When the (10-12) surface of Ca3Mg6Ge2Si3 (P63/m) is calculated with r²SCAN, the surface energy σ is 0.97 J m-2.
We ran r²SCAN on a (10-1)-oriented Hg1 Li1 Nb1 O6 Ti1 surface (Pc, monoclinic) and found that its surface energy σ is 0.89 J m-2.